Relaxed structures from a DFT study of these cases:
- Fe on Ga's site with added H near the interface of Al2O3 on GaN(0001)
- Fe on Ga's site near the interface of Al2O3 on GaN(0001)

They can include metastable forms and reference structures, such as a clean host or a free molecule. Learned potentials proposed many of the starting structures, and made any amorphous part.

A periodic cell (Al52FeGa74H5N75O79, charge +4), relaxed in r2SCAN:
286
Lattice="11.4785 0 0 -0.4415 11.47 0 -0.3313 -0.3754 23.6772" pbc="T T T"
N 8.734 2.468 0.12
N 2.525 4.012 0.058
N 10.945 4.791 0.116
N 7.862 5.5 0.051
N 0.798 10.093 0.06
N 6.545 0.179 0.216
N 0.327 1.699 0.174
N 4.758 6.258 0.162
N 1.682 7.059 0.232
N 6.974 8.551 0.154
N 3.906 9.366 0.196
N 10.039 7.835 0.298
N 9.147 10.898 0.282
Ga 5.167 1.491 0.639
Ga 2.145 2.211 0.659
Ga 7.349 3.748 0.669
Ga 4.301 4.472 0.731
Ga 2.547 10.63 0.726
Ga 8.299 0.742 0.844
Ga 10.469 3.021 0.757
Ga 1.217 5.244 0.776
Ga 9.574 6.011 0.795
Ga 6.555 6.755 0.765
Ga 3.478 7.561 0.776
Ga 0.338 8.348 0.801
Ga 5.685 9.835 0.787
Ga 10.954 11.353 0.764
Ga 8.688 9.094 0.879
N 5.214 1.454 2.643
N 2.095 2.225 2.648
N 10.504 2.978 2.724
N 7.403 3.736 2.681
N 4.308 4.483 2.706
N 1.226 5.27 2.735
N 6.535 6.79 2.735
N 3.438 7.532 2.727
N 5.686 9.861 2.735
N 10.939 11.395 2.723
N 8.291 0.699 2.783
N 9.616 6.02 2.76
N 0.353 8.313 2.752
N 8.739 9.098 2.817
N 2.556 10.624 2.782
Ga 3.455 1.017 3.243
Ga 0.352 1.706 3.347
Ga 5.656 3.223 3.327
Ga 2.546 3.988 3.349
Ga 4.776 6.256 3.345
Ga 3.942 9.295 3.265
Ga 0.736 10.098 3.299
Ga 6.519 0.19 3.358
Ga 8.733 2.49 3.37
Ga 10.944 4.749 3.382
Ga 7.849 5.5 3.36
Ga 1.675 7.038 3.376
Ga 10.06 7.797 3.385
Ga 6.978 8.565 3.398
Ga 9.177 10.892 3.394
N 6.522 0.182 5.316
N 3.44 0.988 5.25
N 0.351 1.687 5.331
N 8.742 2.47 5.332
N 5.646 3.224 5.295
N 2.535 3.989 5.317
N 10.944 4.747 5.345
N 7.854 5.521 5.318
N 4.76 6.286 5.305
N 1.663 7.052 5.347
N 6.974 8.589 5.348
N 3.917 9.313 5.262
N 0.783 10.11 5.302
Ga 2.599 10.63 5.291
N 10.081 7.817 5.361
N 9.202 10.884 5.368
Ga 5.201 1.453 5.946
Ga 4.314 4.498 5.923
Ga 6.53 6.795 5.95
Ga 3.436 7.551 5.942
Ga -0.074 -0.083 5.968
Ga 8.292 0.688 5.965
Ga 2.099 2.216 5.971
Ga 10.504 2.964 5.984
Ga 7.409 3.742 5.956
Ga 1.218 5.263 5.987
Ga 9.614 6.023 5.968
Ga 0.359 8.338 5.953
Ga 8.744 9.091 5.978
Ga 5.653 9.874 5.953
H 2.121 10.723 7.207
N 8.292 0.66 7.923
N 5.143 1.431 7.895
N 2.085 2.202 7.935
N 10.52 2.928 7.949
N 7.41 3.734 7.907
N 4.302 4.511 7.866
N 9.612 6.027 7.921
N 6.53 6.815 7.893
N 3.41 7.578 7.889
N 8.742 9.088 7.93
N 5.588 9.889 7.9
N 1.197 5.288 7.96
N 0.362 8.433 8.002
N -0.459 11.285 8.026
N 2.353 10.596 8.193
Ga 5.627 3.237 8.515
Ga 4.768 6.29 8.502
Ga 6.945 8.61 8.532
Ga 6.497 0.201 8.572
Ga 8.73 2.448 8.562
Ga 2.565 3.999 8.555
Ga 10.894 4.742 8.604
Ga 7.828 5.525 8.575
Ga 1.701 7.044 8.621
Ga 9.993 7.778 8.63
Ga 3.867 9.32 8.574
Ga 9.144 10.856 8.616
Ga 3.415 1.014 8.662
Ga 0.358 1.687 8.674
Fe 0.672 10.036 8.7
N 5.616 3.255 10.431
N 4.761 6.329 10.413
N 6.468 0.256 10.51
N 8.73 2.451 10.493
N 2.588 3.982 10.502
N 7.797 5.539 10.525
N 6.963 8.676 10.453
N 3.832 9.377 10.486
N 0.759 10.021 10.475
N 9.196 10.886 10.547
N 3.39 0.945 10.571
N 0.335 1.639 10.639
N 10.862 4.748 10.563
N 1.682 7.039 10.572
N 10.035 7.751 10.552
Ga 1.211 5.21 11.033
Ga 7.377 3.725 11.063
Ga 4.369 4.562 11.088
Ga 6.491 6.871 11.099
Ga 3.481 7.588 11.126
Ga 8.736 9.108 11.139
Ga 5.62 9.932 11.1
Ga 8.25 0.685 11.193
Ga 5.15 1.535 11.205
Ga 2.114 2.233 11.239
Ga 10.457 2.943 11.18
Ga 2.561 10.633 11.22
Ga -0.133 -0.147 11.343
Ga 9.509 6.005 11.316
Ga 0.287 8.173 11.298
H 8.302 0.56 12.73
O 1.102 5.032 12.847
O 6.575 7.412 12.843
O 7.309 3.348 12.867
O 4.794 4.79 12.909
O 3.882 7.524 12.903
O 9.07 8.95 12.938
O 5.296 10.037 12.889
O 4.761 1.943 12.961
O 1.826 2.454 13.044
O -0.225 10.671 13.046
O 10.392 3.011 13.09
O 9.029 6.127 13.148
O 2.522 10.802 13.065
O 0.22 7.831 13.16
Al 8.126 7.667 13.702
Al 5.604 3.311 13.765
Al 0.51 3.598 13.824
Al 5.285 8.425 13.838
Al 8.714 2.922 13.91
Al 4.055 6.075 13.925
Al 0.86 6.374 13.972
Al 4.119 10.951 13.982
Al 10.554 9.169 14.121
Al 1.132 11.104 14.33
Al 2.868 2.377 14.506
O 8.667 1.326 14.723
O -0.264 5.221 14.846
O 2.457 6.182 14.756
Al 9.358 5.743 14.942
O 6.958 8.648 14.861
O 5.565 0.493 15.018
O 4.131 3.594 14.982
O 4.239 9.458 14.985
O 3.098 0.686 15.149
O 5.085 6.884 15.075
O 9.648 7.637 15.104
O 0.434 0.754 15.191
O 6.68 2.988 15.217
O 8.978 4.035 15.195
O 0.688 9.57 15.214
O 9.442 10.264 15.21
O 1.395 3.116 15.349
Al 10.155 0.519 15.39
Al 7.05 1.187 15.603
O 7.54 5.974 15.652
Al 7.96 9.665 15.95
Al 6.502 7.343 16.146
Al 7.456 4.247 16.288
Al 4.54 0.852 16.513
Al 2.465 6.526 16.494
Al 0.643 2.021 16.648
O 7.282 11.128 16.574
Al 4.323 3.971 16.715
Al -0.114 5.147 16.658
Al 4.088 9.194 16.678
O 10.332 1.542 16.813
O 0.749 6.656 16.79
O 2.636 8.232 16.852
Al 0.957 8.983 16.875
O 9.753 5.845 16.965
Al 9.597 7.626 17.049
O 7.958 8.297 17.09
O 6.166 1.471 17.217
O 3.804 2.365 17.251
O 5.903 4.546 17.343
O 3.191 5.21 17.415
O 5.335 8.081 17.365
O 10.735 8.924 17.434
O 0.106 3.643 17.517
O 3.994 10.781 17.482
O 8.493 3.848 17.774
Al 9.51 2.467 18.04
Al 7.139 0.381 18.095
O 1.534 1.416 18.125
O 1.536 9.828 18.456
Al 9.053 5.375 18.707
O 8.488 1.193 18.779
Al 3.256 2.305 18.93
O 9.679 7.219 19.012
Al 5.066 7.689 19.071
Al 10.281 9.348 19.108
Al 1.541 -0.033 19.182
Al 5.877 4.644 19.166
O 5.912 10.803 19.268
O -0.625 11.057 19.293
Al 0.309 3.49 19.382
O 2.144 3.676 19.406
Al 2.912 5.335 19.372
O 4.635 6.018 19.423
O 1.64 6.649 19.431
O 8.694 10.14 19.405
Al 4.101 10.663 19.377
O 10.557 2.225 19.478
O 10.686 4.967 19.489
O 3.744 8.824 19.461
O 3.387 0.603 19.613
O 4.805 3.267 19.649
Al 1.932 8.453 19.649
Al 9.872 0.527 19.694
O 7.513 5.214 19.701
Al -0.218 6.685 19.837
O 6.496 8.096 19.948
Al 7.115 9.69 19.87
O 0.094 8.522 20.093
O 1.576 -0.287 21.143
O 0.518 3.613 21.32
O 3.027 5.165 21.306
O 3.982 10.634 21.347
O 9.333 0.652 21.43
O 6.71 2.062 21.374
Al 5.221 2.943 21.498
O 5.797 4.761 21.542
O 2.027 8.638 21.483
O 3.415 2.288 21.575
O 8.941 3.859 21.584
Al 7.589 5.133 21.616
O 10.785 6.333 21.58
O 7.232 9.761 21.648
Al 3.16 0.461 21.652
O 8.016 6.914 21.735
Al 2.23 3.648 21.813
O 4.831 7.645 21.765
O 10.031 9.272 21.782
Al 0.469 9.59 21.755
Al 8.339 2.139 21.893
Al 10.593 4.526 21.883
Al 6.631 8.068 21.873
Al 4.479 5.898 21.959
Al 3.659 9.004 21.988
Al 9.619 7.534 22.139
Al 8.758 10.486 22.126
H -0.038 1.311 22.828
H 6.256 -0.217 22.87
H 1.342 6.706 22.887
N 3.089 0.515 23.668
N 5.266 2.869 23.656

A periodic cell (Al52FeGa74H5N75O79), relaxed in r2SCAN:
286
Lattice="11.4785 0 0 -0.4415 11.47 0 -0.3313 -0.3754 23.6772" pbc="T T T"
N 7.869 5.505 0.034
N 0.8 10.095 0.034
N 8.748 2.465 0.107
N 2.529 4.016 0.072
N 10.959 4.792 0.125
N 6.974 8.558 0.143
N 6.553 0.181 0.216
N 0.34 1.694 0.186
N 4.756 6.27 0.162
N 1.688 7.069 0.246
N 3.914 9.371 0.182
N 10.053 7.838 0.289
N 9.164 10.895 0.281
Ga 5.173 1.493 0.657
Ga 2.162 2.205 0.691
Ga 7.363 3.746 0.67
Ga 4.318 4.474 0.744
Ga 2.553 10.634 0.736
Ga 8.311 0.74 0.849
Ga 10.481 3.016 0.772
Ga 1.23 5.251 0.801
Ga 9.582 6.012 0.805
Ga 6.563 6.756 0.767
Ga 3.487 7.576 0.807
Ga 0.349 8.365 0.833
Ga 5.683 9.837 0.809
Ga 10.974 11.344 0.797
Ga 8.694 9.09 0.884
N 5.208 1.457 2.643
N 2.114 2.219 2.659
N 10.513 2.981 2.724
N 7.41 3.74 2.67
N 4.314 4.498 2.706
N 1.233 5.277 2.744
N 6.539 6.794 2.725
N 3.443 7.564 2.742
N 5.671 9.866 2.742
N 2.556 10.635 2.701
N 10.966 11.382 2.741
N 8.304 0.701 2.775
N 9.623 6.027 2.755
N 0.364 8.344 2.769
N 8.738 9.099 2.806
Ga 3.45 0.964 3.305
Ga 5.654 3.229 3.323
Ga 3.895 9.358 3.335
Ga 6.521 0.195 3.358
Ga 0.363 1.704 3.361
Ga 8.737 2.494 3.373
Ga 2.555 3.99 3.356
Ga 10.949 4.759 3.392
Ga 7.851 5.51 3.361
Ga 4.771 6.28 3.351
Ga 1.68 7.057 3.396
Ga 10.072 7.813 3.399
Ga 6.97 8.575 3.398
Ga 0.811 10.124 3.4
Ga 9.191 10.891 3.403
N 6.532 0.191 5.307
N 3.453 0.985 5.252
N 0.356 1.692 5.325
N 8.751 2.476 5.33
N 5.66 3.247 5.282
N 2.543 3.999 5.317
N 10.949 4.755 5.347
N 7.86 5.528 5.312
N 4.765 6.298 5.305
N 1.667 7.06 5.349
N 6.983 8.588 5.337
N 3.908 9.347 5.275
N 10.083 7.82 5.351
N 0.825 10.124 5.356
N 9.202 10.884 5.353
Ga 5.21 1.472 5.933
Ga 4.322 4.509 5.921
Ga 6.536 6.801 5.949
Ga 3.442 7.579 5.94
Ga 5.66 9.875 5.947
Ga 2.623 10.663 5.861
Ga -0.069 -0.088 6.008
Ga 8.301 0.685 5.969
Ga 2.115 2.211 5.962
Ga 10.518 2.966 5.987
Ga 7.42 3.749 5.954
Ga 1.228 5.275 5.992
Ga 9.619 6.034 5.977
Ga 0.361 8.347 6.01
Ga 8.753 9.094 5.983
N 2.87 10.752 7.762
N 8.281 0.675 7.919
N 5.222 1.507 7.877
N 2.096 2.206 7.926
N 10.528 2.941 7.949
N 7.426 3.749 7.904
N 4.307 4.52 7.867
N 9.592 6.011 7.925
N 6.529 6.809 7.895
N 3.42 7.591 7.891
N 8.742 9.078 7.928
N 5.682 9.883 7.893
N 11.34 -0.12 7.978
N 1.209 5.284 7.964
N 0.286 8.304 7.98
H 1.917 10.468 8.114
Ga 6.508 0.217 8.55
Ga 8.738 2.449 8.547
Ga 5.65 3.267 8.508
Ga 2.56 3.994 8.537
Ga 4.755 6.306 8.487
Ga 6.977 8.605 8.523
Ga 3.938 9.352 8.524
Ga 3.487 1.016 8.566
Ga 0.354 1.647 8.64
Ga 10.897 4.749 8.585
Ga 7.833 5.529 8.565
Ga 1.67 7.086 8.594
Ga 10.026 7.784 8.616
Ga 9.15 10.86 8.608
Fe 0.408 9.982 8.759
N 5.605 3.254 10.438
N 4.748 6.325 10.41
N 6.445 0.257 10.501
N 3.372 0.923 10.511
N 8.717 2.451 10.486
N 2.578 3.972 10.497
N 7.778 5.528 10.528
N 6.95 8.665 10.456
N 3.82 9.377 10.455
N 0.316 1.617 10.63
N 10.853 4.736 10.562
N 1.665 7.03 10.574
N 10.01 7.726 10.566
N 0.696 9.976 10.607
N 9.149 10.888 10.557
Ga 1.202 5.211 11.007
Ga 10.455 2.92 11.146
Ga 7.368 3.715 11.054
Ga 4.351 4.561 11.07
Ga 6.478 6.87 11.078
Ga 3.458 7.595 11.087
Ga 8.732 9.102 11.113
Ga 5.595 9.931 11.065
Ga 2.475 10.601 11.147
Ga 8.228 0.677 11.194
Ga 5.108 1.523 11.175
Ga 2.094 2.205 11.184
Ga 9.498 5.999 11.289
Ga 0.273 8.204 11.281
Ga -0.581 11.261 11.325
H 8.228 0.639 12.728
O 1.095 5.019 12.84
O 6.553 7.393 12.842
O 7.298 3.363 12.877
O 4.761 4.79 12.912
O 3.86 7.522 12.887
O 9.046 8.958 12.94
O 5.288 10.019 12.876
O 4.726 1.958 12.957
O 1.822 2.438 13.02
O 2.51 10.826 13.043
O 10.387 2.996 13.086
O 9.005 6.123 13.148
O -0.3 10.714 13.121
O 0.193 7.834 13.184
Al 5.594 3.318 13.748
Al 8.111 7.665 13.672
Al 0.515 3.571 13.789
Al 5.266 8.411 13.808
Al 8.717 2.902 13.89
Al 4.019 6.081 13.911
Al 0.829 6.366 13.946
Al 4.106 10.93 13.944
Al 10.543 9.187 14.089
Al 1.112 11.117 14.288
Al 2.882 2.376 14.463
O 8.663 1.33 14.756
O -0.293 5.225 14.838
O 2.422 6.195 14.759
Al 9.333 5.737 14.921
O 6.944 8.632 14.86
O 5.551 0.471 15
O 4.124 3.594 14.988
O 4.214 9.442 14.97
O 5.06 6.874 15.067
O 9.634 7.626 15.111
O 3.087 0.708 15.161
O 0.437 0.767 15.193
O 6.651 2.976 15.223
O 8.964 4.021 15.185
O 0.704 9.606 15.227
O 9.435 10.245 15.236
O 1.392 3.12 15.335
Al 10.157 0.501 15.372
Al 7.032 1.173 15.588
O 7.513 5.948 15.654
Al 7.947 9.644 15.948
Al 6.484 7.325 16.126
Al 7.451 4.224 16.288
Al 4.517 0.843 16.491
Al 2.423 6.5 16.504
Al 0.643 1.987 16.627
Al -0.159 5.089 16.641
O 7.249 11.098 16.566
Al 4.331 3.961 16.716
Al 4.064 9.171 16.661
O 10.336 1.465 16.832
O 0.74 6.534 16.885
O 2.591 8.22 16.853
Al 0.968 9.081 16.886
O 9.723 5.833 16.963
Al 9.606 7.619 17.028
O 7.956 8.276 17.088
O 6.151 1.45 17.205
O 3.809 2.361 17.267
O 5.91 4.524 17.362
O 3.217 5.213 17.409
O 5.321 8.069 17.351
O 10.757 8.909 17.437
O 0.025 3.574 17.497
O 3.98 10.765 17.463
O 8.5 3.825 17.771
Al 9.551 2.461 18.022
Al 7.142 0.376 18.082
O 1.517 1.401 18.119
O 1.551 9.856 18.468
Al 9.055 5.366 18.696
O 8.494 1.193 18.758
Al 3.29 2.319 18.956
O 9.69 7.229 19.006
Al 5.069 7.686 19.064
Al 10.269 9.314 19.118
Al 1.534 -0.019 19.202
Al 5.887 4.641 19.19
O 5.906 10.805 19.257
O -0.63 11.031 19.308
Al 0.311 3.48 19.377
O 2.136 3.681 19.352
O 10.708 4.969 19.436
Al 2.926 5.326 19.37
O 4.645 6.018 19.412
O 3.745 8.822 19.429
O 8.681 10.132 19.355
Al 4.093 10.661 19.362
O 10.563 2.209 19.492
O 1.671 6.647 19.453
O 3.394 0.608 19.601
Al 1.941 8.452 19.647
Al 9.864 0.511 19.679
O 4.804 3.273 19.662
O 7.53 5.213 19.7
Al -0.199 6.673 19.814
O 6.499 8.101 19.934
Al 7.113 9.693 19.864
O 0.113 8.508 20.078
O 1.581 -0.276 21.136
O 6.735 2.093 21.337
O 0.535 3.631 21.307
O 3.045 5.145 21.298
O 3.98 10.629 21.325
O 9.327 0.637 21.411
Al 5.24 2.945 21.547
O 5.806 4.777 21.525
O 2.039 8.653 21.469
O 3.406 2.293 21.551
O 8.965 3.864 21.576
Al 7.603 5.136 21.645
O 10.786 6.321 21.555
O 7.244 9.764 21.634
Al 3.166 0.465 21.673
O 8.026 6.925 21.72
O 4.833 7.647 21.739
O 10.028 9.268 21.738
Al 0.477 9.597 21.764
Al 8.35 2.14 21.897
Al 2.235 3.651 21.859
Al 10.61 4.523 21.921
Al 6.636 8.073 21.884
Al 4.48 5.901 21.978
Al 3.666 9.008 22.004
Al 9.632 7.53 22.14
Al 8.767 10.484 22.14
H -0.019 1.296 22.842
H 6.263 -0.221 22.873
H 1.347 6.719 22.903
N 3.099 0.52 23.647
N 5.268 2.875 23.64

A periodic cell (Al52FeGa74H5N75O79, charge +4, net moment 2 μB), relaxed in r2SCAN:
286
Lattice="11.4785 0 0 -0.4415 11.47 0 -0.3313 -0.3754 23.6772" pbc="T T T"
N 7.856 5.504 0.048
N 8.725 2.474 0.104
N 2.525 4.01 0.057
N 10.945 4.798 0.102
N 0.791 10.095 0.061
N 6.523 0.175 0.223
N 0.328 1.691 0.207
N 4.747 6.265 0.17
N 1.687 7.061 0.242
N 6.955 8.555 0.153
N 3.905 9.363 0.179
N 10.039 7.835 0.291
N 9.149 10.901 0.303
Ga 5.147 1.488 0.662
Ga 2.164 2.204 0.661
Ga 10.459 3.031 0.731
Ga 7.342 3.753 0.668
Ga 4.296 4.48 0.735
Ga 2.554 10.632 0.711
Ga 8.275 0.752 0.817
Ga 1.216 5.245 0.773
Ga 9.571 6.013 0.789
Ga 6.548 6.756 0.766
Ga 3.478 7.579 0.804
Ga 0.337 8.347 0.801
Ga 5.661 9.831 0.812
Ga 10.959 11.341 0.795
Ga 8.673 9.078 0.858
N 2.129 2.216 2.648
N 5.173 1.449 2.669
N 10.481 3.002 2.694
N 7.39 3.739 2.679
N 4.305 4.495 2.706
N 1.226 5.264 2.733
N 6.527 6.788 2.733
N 2.562 10.627 2.696
N 8.254 0.717 2.752
N 9.61 6.027 2.754
N 3.435 7.565 2.757
N 0.353 8.31 2.753
N 8.711 9.072 2.791
N 5.649 9.859 2.763
N 10.942 11.385 2.811
Ga 3.429 0.942 3.327
Ga 0.365 1.785 3.262
Ga 5.64 3.219 3.326
Ga 2.554 3.985 3.349
Ga 4.767 6.271 3.349
Ga 0.84 10.069 3.301
Ga 9.086 10.871 3.297
Ga 6.489 0.193 3.361
Ga 8.719 2.498 3.357
Ga 10.938 4.765 3.377
Ga 7.842 5.503 3.356
Ga 1.679 7.032 3.381
Ga 10.057 7.804 3.375
Ga 6.947 8.561 3.398
Ga 3.881 9.352 3.359
Ga 11.347 -0.054 5.316
N 6.511 0.184 5.317
N 3.408 0.931 5.316
N 0.352 1.751 5.262
N 8.742 2.473 5.32
N 5.641 3.221 5.294
N 2.538 3.986 5.316
N 10.943 4.756 5.339
N 7.856 5.521 5.314
N 4.762 6.289 5.307
N 6.965 8.589 5.348
N 3.857 9.358 5.336
N 0.787 10.102 5.307
N 9.124 10.874 5.289
N 1.661 7.052 5.353
N 10.072 7.822 5.354
Ga 5.183 1.45 5.944
Ga 7.405 3.743 5.95
Ga 4.317 4.501 5.923
Ga 6.532 6.794 5.949
Ga 3.441 7.556 5.949
Ga 2.538 10.627 5.928
Ga 8.272 0.702 5.958
Ga 2.104 2.214 5.971
Ga 10.493 2.981 5.981
Ga 1.222 5.26 5.987
Ga 9.612 6.027 5.966
Ga 0.348 8.328 5.952
Ga 8.737 9.089 5.97
Ga 5.637 9.873 5.953
H -0.206 11.258 7.27
N 8.305 0.667 7.911
N 5.156 1.425 7.893
N 2.088 2.197 7.934
N 10.526 2.955 7.942
N 7.424 3.736 7.9
N 4.322 4.502 7.865
N 9.634 6.046 7.919
N 6.558 6.813 7.893
N 3.444 7.555 7.899
N 8.782 9.105 7.921
N 5.628 9.881 7.903
N 1.221 5.264 7.96
N 0.422 8.385 8.002
N 2.449 10.561 7.971
N -0.007 -0.117 8.256
Ga 5.642 3.229 8.509
Ga 4.797 6.279 8.499
Ga 6.98 8.607 8.528
Ga 6.512 0.199 8.567
Ga 3.414 0.967 8.615
Ga 8.742 2.454 8.56
Ga 2.59 3.985 8.554
Ga 10.91 4.759 8.602
Ga 7.853 5.526 8.57
Ga 1.736 7.013 8.613
Ga 10.037 7.798 8.628
Ga 3.906 9.306 8.562
Ga 9.14 10.869 8.633
Ga 0.366 1.759 8.713
Fe 0.876 10.004 8.722
N 5.64 3.248 10.424
N 4.795 6.316 10.413
N 7.002 8.667 10.449
N 6.493 0.248 10.5
N 3.401 0.922 10.54
N 8.75 2.449 10.488
N 2.615 3.968 10.504
N 7.826 5.535 10.522
N 3.869 9.363 10.478
N 0.81 10.003 10.501
N 10.884 4.751 10.563
N 1.715 7.018 10.573
N 10.074 7.76 10.554
N 9.208 10.888 10.555
N 0.352 1.662 10.667
Ga 1.237 5.192 11.035
Ga 7.397 3.721 11.061
Ga 4.395 4.553 11.086
Ga 6.521 6.865 11.095
Ga 3.514 7.573 11.118
Ga 8.768 9.111 11.144
Ga 5.659 9.924 11.09
Ga 8.263 0.688 11.216
Ga 5.17 1.525 11.181
Ga 2.145 2.222 11.247
Ga 10.463 2.953 11.194
Ga 2.632 10.623 11.239
Ga -0.119 -0.131 11.326
Ga 9.533 6.006 11.314
Ga 0.328 8.138 11.316
H 8.303 0.583 12.742
O 6.596 7.404 12.84
O 4.785 1.925 12.939
O 7.322 3.349 12.866
O 4.808 4.779 12.909
O 1.115 5.015 12.85
O 3.902 7.517 12.9
O 9.096 8.942 12.942
O 5.323 10.026 12.881
O -0.181 10.652 13.015
O 1.846 2.442 13.053
O 10.398 3.007 13.1
O 9.051 6.125 13.147
O 2.558 10.803 13.073
O 0.245 7.814 13.172
Al 8.145 7.661 13.702
Al 5.615 3.296 13.756
Al 0.518 3.584 13.826
Al 5.307 8.414 13.834
Al 8.719 2.913 13.917
Al 4.075 6.068 13.922
Al 0.878 6.354 13.979
Al 4.161 10.94 13.974
Al 10.572 9.156 14.128
Al 1.157 11.107 14.334
Al 2.869 2.373 14.525
O 8.674 1.331 14.75
O -0.252 5.209 14.848
O 2.479 6.17 14.754
Al 9.373 5.737 14.941
O 6.976 8.643 14.857
O 5.571 0.498 15.02
O 4.141 3.579 14.979
O 4.266 9.453 14.982
O 5.103 6.878 15.072
O 9.667 7.632 15.106
O 3.093 0.685 15.165
O 0.432 0.755 15.166
O 6.687 2.986 15.215
O 8.987 4.032 15.197
O 0.699 9.573 15.212
O 9.455 10.261 15.204
Al 10.158 0.517 15.395
O 1.398 3.113 15.358
Al 7.057 1.188 15.609
O 7.556 5.974 15.65
Al 7.972 9.663 15.947
Al 6.516 7.34 16.147
Al 7.466 4.246 16.284
Al 4.545 0.849 16.515
Al 2.481 6.524 16.489
O 7.287 11.12 16.577
Al 0.648 2.016 16.652
Al 4.333 3.967 16.71
Al -0.102 5.143 16.658
Al 4.102 9.191 16.675
O 10.351 1.524 16.827
O 0.763 6.653 16.777
O 2.647 8.232 16.842
Al 0.968 8.979 16.873
O 9.766 5.84 16.967
Al 9.606 7.62 17.05
O 7.969 8.294 17.087
O 6.172 1.468 17.219
O 3.811 2.364 17.25
O 5.911 4.546 17.335
O 3.199 5.205 17.41
O 5.346 8.078 17.364
O 10.744 8.919 17.431
O 0.103 3.638 17.521
O 4.003 10.777 17.481
O 8.5 3.845 17.775
Al 9.522 2.466 18.04
Al 7.147 0.377 18.096
O 1.543 1.413 18.123
O 1.541 9.826 18.453
Al 9.056 5.371 18.708
O 8.493 1.196 18.781
Al 3.259 2.305 18.928
O 9.682 7.215 19.008
Al 5.072 7.689 19.072
Al 10.285 9.351 19.102
Al 1.547 -0.036 19.182
Al 5.879 4.648 19.157
O 5.917 10.806 19.272
O -0.621 11.058 19.289
Al 0.313 3.489 19.387
O 2.145 3.677 19.4
Al 2.916 5.334 19.369
O 4.639 6.018 19.414
O 1.642 6.649 19.425
O 8.698 10.141 19.398
Al 4.107 10.661 19.377
O 10.562 2.223 19.484
O 10.686 4.964 19.497
O 3.746 8.822 19.458
O 3.393 0.602 19.61
O 4.807 3.272 19.642
Al 1.933 8.453 19.648
Al 9.876 0.525 19.694
O 7.511 5.216 19.7
Al -0.216 6.687 19.835
Al 7.122 9.695 19.877
O 6.499 8.104 19.95
O 0.093 8.523 20.089
O 1.579 -0.286 21.138
O 0.521 3.614 21.319
O 3.027 5.166 21.303
O 3.985 10.63 21.34
O 9.332 0.653 21.431
O 6.7 2.064 21.373
Al 5.213 2.949 21.489
O 5.791 4.763 21.548
O 2.024 8.639 21.48
Al 3.166 0.462 21.647
O 3.416 2.294 21.563
O 8.937 3.864 21.577
Al 7.583 5.138 21.618
O 10.787 6.34 21.576
O 8.013 6.919 21.736
O 7.242 9.764 21.656
Al 2.23 3.65 21.814
O 4.83 7.64 21.754
O 10.031 9.278 21.781
Al 0.467 9.594 21.755
Al 8.335 2.144 21.881
Al 10.592 4.532 21.869
Al 6.626 8.072 21.874
Al 4.472 5.9 21.97
Al 3.66 9 21.982
Al 9.619 7.538 22.133
Al 8.764 10.491 22.14
H 6.208 -0.23 22.876
H -0.031 1.276 22.861
H 1.36 6.712 22.897
N 3.09 0.515 23.645
N 5.26 2.865 23.664
